Calculated properties

Formula, System, Theory, Remark, "Ru 3d5/2 core-level binding energy (CLBE, Fermi-level reference, aligned to one measured peak) [eV]", Ru 3d5/2 binding energy shift relative to the substrate peak [eV]
bare Ru(0001), "Ru atom (in C8H10O2Ru; bonded to 6 C, and to 2 Ru of the surface) of the adsorbed product of the step Ru(dmbd)(CO)3 → Ru(dmbd)(CO)2* + CO* (dmbd = 2,3-dimethylbutadiene), coverage 0.99 per nm²", RPBE ΔSCF on r2SCAN+rVV10 geometries, "its lab check passed, but had no case like this; the product may have lower forms; less sure for a transition metal in a compound", 280.08, 0.09